Simulation summary

GaCuHf (space group P-6m2, hexagonal) by r2SCAN → formation energy -0.45 eV per atom
Au3AgLa2Si4 (space group C222, orthorhombic) by PET-OMat-S (machine-learned potential) → transverse speed of sound in a polycrystal 2.370 km/s, elastic Debye temperature 291.1 K
Sn2Ti3S5Se5 (space group P3m1, trigonal) by r²SCAN+D3(BJ) → lattice constant a 3.592 Å, lattice constant c 29.82 Å, density 4.665 g/cm³, mean distance to the nearest neighbour 2.535 Å, shortest distance from Sn to its first shell of neighbours 2.553 Å, longest distance from Sn to its first shell of neighbours 2.648 Å
BiMgSe2Br (space group C2/m, monoclinic) by PBEsol → calculated smallest direct gap 1.907 eV
IrCuK2H6 (space group P-3m1, trigonal), ε_biax = +1% in the (0001) plane, all other strains zero by r2SCAN → lowest optical phonon at the zone centre (negative if imaginary) -55.49 cm⁻¹
ZnRu2V (space group P4/mmm, tetragonal), -1.5% [110] uniaxial strain by LDA → volume 12.7 Å³ per atom
SrRaSe2 (space group R-3m, rhombohedral) by SOGGA → formation energy -1.92 eV per atom
Sc3TiN4 (space group Cmmm) by PBEsol → bulk modulus 235 GPa